Computed values

Crystal & Symmetry & Functional & Remark & Net magnetic moment [μB per atom] \\
\hline
C$_{15}$Cl$_8$Mo$_4$N$_3$O$_4$ & Amm2 & r²SCAN+rVV10 & the magnetic order is undecided & 0.02 \\
MgZr6Al3C8 & Pm & r2SCAN meta-GGA & - & 0.00 \\
intermetallic SrInSn$_4$ & Cmmm & DFT (PBEsol) & - & 0.00 \\
intermetallic In$_2$Sn$_2$Bi & Cmcm & r2SCAN meta-GGA & - & 0.00 \\
CaThP2 & R-3m & r2SCAN meta-GGA & - & 0.00 \\
calcium nickel germanide (Ca$_2$Ni$_3$Ge) & R-3m & r²SCAN+rVV10 & - & 0.00 \\
TiSi2N4 & P63/mmc & HSE06 hybrid DFT & - & 0.00 \\
CGaGeN & P3m1 & r2SCAN meta-GGA & - & 0.00 \\
intermetallic Hg$_5$Bi$_2$ & R-3m & r²SCAN+rVV10 & - & 0.00 \\
ScNb4B6P2 & P-6m2 & r2SCAN meta-GGA & - & 0.00 \\
As$_2$Sc$_5$Te$_4$ & P2/m & r2SCAN meta-GGA & - & 0.00 \\
Sc3SeS3 & I4132 & r2SCAN meta-GGA & - & 0.00 \\
AuCu3-type LaSn$_3$ & - & r²SCAN+rVV10 & - & 0.00 \\
Au$_2$CdSiTe$_4$ & I-42m & r²SCAN+rVV10 & - & 0.00 \\
lutetium zinc oxide (Lu$_2$ZnO$_4$) & Fd-3m & r2SCAN meta-GGA & - & 0.00 \\
MnIr2Se4 & C2/m & r2SCAN meta-GGA & - & 0.00 \\
mercury oxide (Hg$_2$O) & P3$_1$21 & r²SCAN+D4 & - & 0.00 \\
Al$_{12}$Ca$_6$Hf$_6$La$_6$O$_{48}$SbSc & R-3 & r²SCANh & - & 0.00 \\
CuAl4BSe8 & F-43m & r2SCAN meta-GGA & - & 0.00 \\
Hf2V2O9 & C2/m & r²SCAN+U & - & 0.00 \\
hcp Re & - & r2SCAN meta-GGA & - & 0.00 \\
dysprosium magnesium sulfide (DyMg$_2$S$_3$) & P-3m1 & r²SCAN+rVV10 & 4f moments left out & 0.00 \\
SmPd5Ag4 & P-4m2 & r2SCAN meta-GGA & 4f moments left out & 0.00 \\
intermetallic Ni$_4$Zn$_3$Al & Im-3m & r2SCAN meta-GGA & - & 0.00 \\
yttrium bismuth telluride (Y$_6$Bi$_5$Te$_7$) & C222 & r²SCAN+rVV10 & - & 0.00 \\
barium niobium oxide (Ba$_2$Nb$_3$O$_9$) & P-3m1 & r2SCAN meta-GGA & - & 0.00 \\
intermetallic LiAu$_7$ & Fm-3m & r2SCAN meta-GGA & - & 0.00 \\
HgSi2O5 & P4/ncc & r2SCAN meta-GGA & - & 0.00 \\
scandium titanium sulfide (ScTi$_3$S$_4$) & P-6m2 & r2SCAN meta-GGA & the magnetic order is undecided & 0.12 \\
YBi5Ti3MoO18 & P1 & r2SCAN meta-GGA & - & 0.00 \\
Al$_2$O$_5$Si & Pmmn & r2SCAN meta-GGA & - & 0.00 \\
palladium silicide (Pd$_2$Si) & I4/mmm & r2SCAN meta-GGA & - & 0.00 \\